Simulation summary

PBEsol gives BaAg (Pnma) (r2SCAN structure, axes b < c < a) a ballistic conductance per area (across the (111) plane) of 0.283 ×10¹⁵ S/m².